Calculated properties

| compound | space group | case | theory | remark | ZPE-uncorrected E_bind(Br_i–vacancy) with attraction taken as positive [eV] | Br–vacancy binding energy (relative to interstitial Br, positive for attraction, with r2SCAN ZPE correction) [eV] |
|---|---|---|---|---|---|---|
| OsAl | #221 | one Br atom captured by the Os monovacancy, Br with 8 Al and 6 Os neighbors | PBEsol on rescaled r²SCAN geometries | not checked against measurements; the small cell strains the interstitial, raising its energy | 6.01 | 6.04 |